DFT results

formula; space group; theory; result
BaPtSi2; R-3m, rhombohedral; r²SCAN; states at Fermi level with spin-orbit coupling 0.33 per eV per atom
HfTa2Nb2; R-3m, rhombohedral; r²SCAN; "states at Fermi level with spin-orbit coupling 1.36 per eV per atom; cohesive energy with spin-orbit coupling 6.71 eV/atom"
SrSc4Te6; Cmcm; r²SCAN+rVV10; states at Fermi level with spin-orbit coupling 0.50 per eV per atom
Pd5Cu4Au4; I4/m, tetragonal; r²SCAN; states at Fermi level with spin-orbit coupling 0.39 per eV per atom
ScMg2Pt2; Pmmn; r²SCAN; "states at Fermi level with spin-orbit coupling 0.46 per eV per atom; cohesive energy with spin-orbit coupling 4.41 eV/atom"
AuZn13; C2/m, monoclinic; r²SCAN; states at Fermi level with spin-orbit coupling 0.21 per eV per atom
CsTi2OTe2; P4/mmm, tetragonal; r²SCAN+rVV10; states at Fermi level with spin-orbit coupling 0.30 per eV per atom
Zr2IrGe2; P4/mbm, tetragonal; r²SCAN; states at Fermi level with spin-orbit coupling 0.62 per eV per atom
LaHfTiIr2; I-4m2, tetragonal; r²SCAN; "states at Fermi level with spin-orbit coupling 1.02 per eV per atom; cohesive energy with spin-orbit coupling 6.33 eV/atom"
Co2Se2ICl; Pmm2, orthorhombic; r²SCAN+rVV10; states at Fermi level with spin-orbit coupling 0.13 per eV per atom
Y3Ru2Sn3; C2/m; r²SCAN; states at Fermi level with spin-orbit coupling 0.50 per eV per atom
YMg3Sn6; P2_1/m, monoclinic; r²SCAN; states at Fermi level with spin-orbit coupling 0.36 per eV per atom
Sr2Pd2Sn3; C2/m, monoclinic; r²SCAN; states at Fermi level with spin-orbit coupling 0.48 per eV per atom
LaPt4Cu; P-6m2, hexagonal; r²SCAN; "states at Fermi level with spin-orbit coupling 0.76 per eV per atom; cohesive energy with spin-orbit coupling 5.48 eV/atom"
Sr7Sb3O2; I4/mmm, tetragonal; r²SCAN+rVV10; states at Fermi level with spin-orbit coupling 0.29 per eV per atom
NiPtGe2; P21/m; r²SCAN; states at Fermi level with spin-orbit coupling 0.38 per eV per atom